Calculated properties

With r2SCAN meta-GGA, we obtain for Yb2Pd2In (space group P4/mbm, no. 127) a formation enthalpy of -0.8 eV per atom. With r2SCAN meta-GGA, we obtain for SrCu2As2 (space group I4/mmm, no. 139) a density of 6.39 g/cm³, an E_coh of 3.66 eV per atom and a N(EF) of 0.325 per eV per atom.